First-principles data

Task: estimate the r2SCAN + one-dimensional multiphonon theory with HSE06 coupling result for S replacing C in 4H-silicon carbide (h configuration on the C sublattice, M(q = +2) = 0 μ_B, M(q = +1) = 1 μ_B) (remark: from an extrapolated curve; near or past the s-wave limit, so it only shows fast capture; such values missed their lab check badly, and real capture can be far faster).
Answer: direct MPE electron capture cross section at 300 K (initial charge +2) 7e-13 cm²

Q: What does ωB97M-V//ωB97X-D3(BJ) give for the gas-phase dissociation LaCl2(SMe) → LaCl2 + SMe (remark: not checked against measurements)?
A: The bond dissociation energy D_0 is 3.79 eV.

Task: estimate the HSE06+rVV10 on r2SCAN+rVV10 geometries result for one Ir atom on free-standing monolayer 1H-WSe2 with O in place of one Se of the upper face (remark: not checked against measurements; the saddle is unconfirmed).
Answer: activation energy for penetration of the sheet from its lowest-energy site 1.91 eV

Task: estimate the r2SCAN result for an In atom (bonded to 5 O; 3.18 Å from the defect) at an O vacancy holding one H (charge +1; as H on metal; the missing O was bonded to 2 Ga and 1 Zn; nearest metals Ga at 1.7 Å, Ga at 1.9 Å, Zn at 2.0 Å, In at 3.2 Å and Zn at 3.4 Å) in non-crystalline In–Ga–Zn oxide with [In]:[Ga]:[Zn] = 1:1:2 (remark: such values missed their lab check, which had only other elements; a learned potential made the glass).
Answer: C_Q (e²qQ/h) of ¹¹⁵In -320 MHz and EFG tensor asymmetry 0.47